Computed values

crystal & space group & case & functional & remark & result \\
\hline
gas-phase reaction GeMe3(StBu) → GeMe3 + StBu & - & - & a collision-limit estimate on ωB97M(2)//PBE0-D3(BJ) & not checked against measurements & log10(k∞,max/s⁻¹) at 200 °C -17.5; log10(k∞,max/s⁻¹) at 300 °C -11.0; log10(k∞,max/s⁻¹) at 400 °C -6.5 \\
gas-phase dissociative ionization e⁻ + SnF4(PMe3) → SnF3(PMe3) + F⁺ + 2 e⁻ & - & - & B2GP-PLYP-D3(BJ)//ωB97X-D3(BJ) & not checked against measurements & thermochemical onset at 0 K 22.24 eV \\
AlHI2 adsorbed on Al/Ir-terminated IrAl(110) & - & - & rev-vdW-DF2 & this method missed its lab check; a bond is so stretched that an adsorbate may be little more than its pieces; some starts fell apart, so it may be short-lived & adsorbate binding energy (negative = attractive) -3.30 eV; E_f [reference phases: Al(s), HI(g), H₂(g)] -4.72 eV \\
α-AlF3 & R-3c & O on F's site, with the pure elements as reservoirs & rev-vdW-DF2 with HSE06 band edges & not checked against measurements & E_form (E_F at midgap) 3.52 eV; lowest-formation-energy charge state at midgap -1 e \\
gaseous Ru(CO)2(PH3) & - & name: dicarbonyl(phosphine)ruthenium & ωB97M-V//ωB97X-D3(BJ) & - & Ru 4d character of the added electron's orbital in the geometry-optimised anion 41 %; C 2p character of the added electron's orbital in the geometry-optimised anion 18 %; Ru 5s character of the added electron's orbital in the geometry-optimised anion 10 %; P 3p character of the added electron's orbital in the geometry-optimised anion 9 %; O 2p character of the added electron's orbital in the geometry-optimised anion 7 %; P 3s character of the added electron's orbital in the geometry-optimised anion 5 % \\
bare WC(0001), ending in W & - & reaction MoOCl4 → MoOCl3* + Cl*, lateral cell area 0.88 nm², under 10 Pa of gas & transition-state theory on rev-vdW-DF2//r2SCAN+rVV10 & this method missed its lab check on sticking probabilities; an upper limit; no saddle was found & log10 of the net rate per site in s⁻¹ at 150 °C, for this reaction in the absence of competing ones 4.2; log10 of the net rate per site in s⁻¹ at 250 °C, for this reaction in the absence of competing ones 4.2; log10 of the net rate per site in s⁻¹ at 350 °C, for this reaction in the absence of competing ones 4.1; log10 of the net rate per site in s⁻¹ at 450 °C, for this reaction in the absence of competing ones 4.1 \\
Co substituting for Al at the Σ3 (112)[11̄0] symmetric tilt grain boundary in CsCl-type NiAl & - & segregant areal density 4.98 nm^-2 & PBEsol + Landauer transport & the same calculation in r2SCAN missed its lab check on pure metals' clean boundaries; the solute changed the boundary's structure; the functionals differ widely on the added resistance; what a magnetic solute adds depends strongly on the functional; the functionals differ on the solute's moment; may not be converged; its magnetic state is unsure & specific resistance for spin-up electrons 1.27 fΩ m²; specific resistance, ↓ spin channel only 1.63 fΩ m² \\
dimer-reconstructed Si(100)-(2×1) surface with each dimer atom capped by one Cl & - & etch step (*Ge)(*Si)SiCl2 + Cl2(g) → (*Si)SiCl3 + *GeCl (Cl2 breaking the Si-Ge back bond; once the site has reacted with 1 Cl2; Ge in place of one of the site's Si neighbours), cell area 1.18 nm² & RPBE//r2SCAN+rVV10 & not checked against measurements; includes the strain of a crowded layer & E_ads before reaction (negative = bound) 0.33 eV; energy change from the separated reactants to the product -1.11 eV \\
8-formula-unit SrHfO₃ perovskite supercell with 4 Ca substituted for Sr & - & one quasi-random cell, stress-free, space group Pm & r2SCAN+rVV10 & not checked against measurements & normalised weight w_O at the valence band edge 0.93; normalised weight w_Hf at the valence band edge 0.05; Hf character of the CBM 0.83; O character of the CBM 0.07; Sr character of the CBM 0.06 \\
ZrSi & Cmcm & Si vacancy & PBEsol + transition-state theory with r2SCAN vibrations & the same calculation in r2SCAN missed its lab check on diffusion in compounds & log10 of the defect diffusion coefficient along the c axis in cm²/s at 300 °C -9.0 \\
•N=Si2 center near the Si₃N₄ interface with polar Al₀.₂₅Ga₀.₇₅N surfaces & - & 2.4 Å into the amorphous Si3N4 from interface 2, the N face, (000-1), of Al0.25Ga0.75N against Si3N4, total charge 0, reaction: N• + H2 → N-H + H & hybrid DFT (HSE06) & one path at one site in one model; the released atom ends up bonded, not free; not checked against measurements & E_IS relative to neutral DB + H₂(g) 0.39 eV; apparent activation energy relative to the separated neutral dangling bond and gas-phase H₂ 1.34 eV; energy of the separated products relative to the separated reactants 0.34 eV \\
fluorinated alpha-Al₂O₃(0001), 10.2 F/nm² & - & ligand transfer F* + AlCl(CH3)2 → Cl* + AlF(CH3)2, which hands Cl to a top Al atom (originally bonded to 2 O and 2 F), cell area 1.37 nm² & r2SCAN+rVV10 & the starting site has a lower form & transition-state Bader charge of the reacting F atom -0.93 e; transition-state Bader charge of the reacting Cl atom -0.81 e \\
reaction Al(C2H5)(Cp)* → Al(C2H5)* + (Cp)* on Al-terminated RuAl(100) & - & - & optB88-vdW//rev-vdW-DF2 & the same calculation in rev-vdW-DF2 missed its lab check; the barrier may be too low, as DFT didn't follow the whole path & energy barrier for the surface reaction from the adsorbed initial state 0.85 eV \\
amorphous In-Ga-Zn oxide (In:Ga:Zn = 4:2:3) & - & O atom (bonded to 2 In and 1 Ga at 1.86 to 2.13 Å), defect-free, quenched sample 5 & DFT (r2SCAN) & such values missed their lab check; a learned potential made the glass & C_Q(¹⁷O) 4.91 MHz; η (EFG) 0.25 \\
OH-covered SiO₂ (101) surface (α-cristobalite model) with 4.9 (Si-O)3Si-OH groups per nm² & - & etch step (*CH2)(*O)2SiF + HCl(g) → (*O)2SiClF + *CH3 (HCl breaking the Si-C back bond; CH2 in place of one of the site's O neighbours), cell area 1.63 nm² & r2SCAN+rVV10 & - & r(Si–Cl) for the newly formed bond, product 2.03 Å; r(C–H) for the newly formed bond, product 1.09 Å \\
4L-WS₂ in the AbA-BcB-AbA-BcB configuration & - & sites labeled bottom to top, uppercase for anions and lowercase for cations & rev-vdW-DF2 with spin-orbit coupling & not checked against measurements & calculated VBM–CBM gap 1.0 eV \\
interstitial H in a non-crystalline In-Ga-Zn mixed oxide (In:Ga:Zn = 1:3:6 by moles of metal) & - & N = 154 atoms, sample 2 & DD-PBE0 & a learned potential made the glass; not checked against measurements & level depth E_C − ε(+1/-1) with each charge at its own most stable site (charge -1 limited to the hydride form) -0.18 eV; energy separation E_C − E_T for the +1/-1 transition between the lowest-energy sites of the two charge states 0.04 eV \\
gas-phase reaction AuCl(vtms) → AuCl + SiMe3(vinyl) & - & vtms: vinyltrimethylsilane & ωB97M-V//PBE0-D3(BJ) & this method missed its lab check & reaction enthalpy for bond cleavage at 298 K 201.4 kJ mol⁻¹; ΔG_r at 298 K and 1 bar 153 kJ mol⁻¹; ΔG_r at 500 K and 1 bar 119 kJ mol⁻¹; ΔG_r at 700 K and 1 bar 84 kJ mol⁻¹ \\
initially bare Al(111), after adsorbing 3.6 F per nm² & - & 0.83 nm² cell & r2SCAN+rVV10 & a rebuilt layer, which a real surface needn't reach & average Bader atomic charge before the modification, for lifted surface Al bonded to 3 of the added F 0.01 e; average length of the intact Al–Al back bonds before surface modification, for a lifted surface Al that binds 3 added F 2.820 Å; ⟨d_Al–Al⟩ of intact back bonds on the modified surface (lifted surface Al bearing 3 added F) 2.778 Å \\
Ru(CH3C(O)CHC(CH2)O)(acac)(CO)2 adsorbed on Ru(10-11) & - & acac: acetylacetonate & rev-vdW-DF2 & - & shortest Ru-Ru bond length at the adsorbate/surface interface 2.66 Å; nearest surface Ru distance from adsorbate C 1.98 Å; nearest surface Ru distance from adsorbate O 2.06 Å; length of the longest C-C bond within the adsorbed species 1.51 Å; maximum C–O bond distance in the adsorbate 1.36 Å; maximum Ru–O bond distance in the adsorbate 2.27 Å \\
monoclinic As2Se3 & P21/c & interstitial N & hybrid DFT (HSE06) & a further charge may be stable; a lower state may be missing; this method missed its lab check & most positive stable charge 0.00 e; lowest value of q among the stable charge states -1 e \\
wurtzite AlN & P63mc & interstitial Li, charge +1 & DFT (PBEsol) & - & distance between Li and its 3 nearest N neighbours 1.93 Å; spring constant along the Li–N axis for each of the 3 nearest N atoms 2.6 eV/Å²; distance between Li and its 3 nearest Al neighbours 2.23 Å; spring constant along the Li–Al axis for each of the 3 nearest Al atoms 5.4 eV/Å²; Li–Al distance (4th to 6th nearest Al atoms) 2.36 Å; Li–Al stretching force constant for the 4th to 6th nearest Al atoms 3.9 eV/Å² \\
vacuum-separated ZrO₂ (001) slab containing 6 cation planes and constructed from the non-centrosymmetric orthorhombic structure (space group Pca2_1) & - & c as the polar axis, biaxial strain of +3%, OH⁻/H⁺ adsorbed on the positive/negative polar surfaces, 1 each per 28 Å² & r2SCAN+rVV10 & not checked against measurements & in-plane stress along the 5.21 Å cell edge in the bulk crystal at the same strain (tensile positive) 11.94 GPa; σ_22 for bulk material strained to match the film (axis 2 in-plane and perpendicular to the 5.21 Å cell edge, tension positive) 10.05 GPa; magnitude of σ_xy in the identically strained bulk (x along the 5.21 Å cell edge, y in-plane) 0.01 GPa \\
the gas-phase dissociative electron attachment e⁻ + LaCl2(OiPr) → LaCl(OiPr) + Cl⁻ & - & - & B2GP-PLYP-D3(BJ)//ωB97X-D3(BJ) & not checked against measurements & thermochemical onset at 0 K 1.72 eV \\
gaseous NiH(OH)Cl2 & - & - & r2SCAN-D4//ωB97X-D3(BJ) & spin-contaminated; a species has a lower, rearranged form & singlet–triplet gap (E_T − E_S) 6.1 kJ mol⁻¹ \\
gaseous Fe(CO)3(NMe3)⁻ & - & doublet, anion of: tricarbonyl(trimethylamine)iron & ωB97X-D3(BJ) & - & charge on the Fe atom from Hirshfeld population analysis (HPA) -0.14 e; minimum Hirshfeld charge on a single CO ligand -0.35 e; max. signed Hirshfeld charge on one CO ligand -0.29 e; Hirshfeld charge on the trimethylamine ligand 0.11 e; Hirshfeld spin population on the Fe atom 1.22; minimum stockholder (Hirshfeld) spin population summed over C and O of one carbonyl ligand -0.09 \\
antiparallel bilayer of WSi2N4 on MoSi2N4 in AbBcBbA BaAcAaB stacking & - & stacking listed bottom to top, anions in uppercase, layers strained to a common in-plane lattice constant & DFT-LDA & not checked against measurements & valence band maximum with respect to the top-surface vacuum level -5.343 eV; E_CBM − E_vac (top side) -3.826 eV \\
Ir (fcc) sigma-7 (321)[1̄11] symmetric tilt grain boundary with Cu solute & - & areal solute density 1/0.83 nm⁻² & RPBE & only its sign in r2SCAN was checked against measurements & change in ideal work of separation per segregant atom, Rice-Wang thermodynamic model, segregant at its most favourable site on either fracture surface (negative if embrittling) -1.04 eV \\
ML HfSe₂/ML In₂S₃ vdW heterostructure (In₂S₃ in the polar α-In₂Se₃ phase) & - & commensurate 1×1 on 1×1 cell with the polar layer strained, on reversal of that layer's dipole to point toward HfSe₂ instead of away & HSE06-D3(BJ) on r2SCAN+rVV10 geometries & not checked against measurements & energy change per unit area 0.82 meV Å⁻² \\
a parallel bilayer of H-MoTe2 in AbA BcB stacking & - & at +1% biaxial strain, sites lettered from the bottom, anions in capitals & r2SCAN+rVV10 & not checked against measurements & net number of electrons transferred per unit area from the lower layer to the upper layer 1.75 ×10¹² cm⁻² \\
neutral He atom interacting with a neutral Zr atom in vacuum & - & lowest electronic state found, unrestricted calculation & scalar-relativistic CCSD(T) & unlike r2SCAN's & net number of unpaired electrons at 0.1 Å 4; net number of unpaired electrons at 0.2 Å 4; net number of unpaired electrons at 0.25 Å 4; net number of unpaired electrons at 0.5 Å 2; net number of unpaired electrons at 0.6 Å 2; net number of unpaired electrons at 1.1 Å 2 \\
amorphous 2:1:2 indium-gallium-zinc oxide & - & In atom (neighbours O at 2.01, 2.06, 2.16 and 2.22 Å; nearest metal Zn at 3.02 Å; 2.54 Å from the defect) at an O vacancy (charge +2; the missing O was bonded to 3 In; nearest metals In at 2.5 Å, In at 2.5 Å, In at 2.5 Å, In at 3.3 Å and Zn at 3.4 Å) & LAK on r2SCAN geometries & such values missed their lab check, which had only other elements; a learned potential made the glass; includes a lasting rearrangement of the glass & quadrupole coupling constant C_Q of ¹¹⁵In 623 MHz; η (EFG) 0.60 \\